According to r²SCAN, a Si dangling bond (backed by three O) with added H near the interface of SiO2 on Si(110) (in the amorphous SiO₂, 4.3 Å away from interface 2) (remark: one site in one model; a lower structure may be missing; the same calculation in HSE06 missed its lab check) has a binding energy (positive if bound) relative to interstitial H 5.2 Å into the amorphous SiO2 (Fermi level at the VBM of Si) of 2.44 eV, a binding energy (positive if bound) relative to interstitial H 5.2 Å into the amorphous SiO2 (Fermi level at mid-gap of Si) of 3.20 eV and a binding energy (positive if bound) relative to interstitial H 5.2 Å into the amorphous SiO2 (Fermi level at the CBM of Si) of 3.74 eV.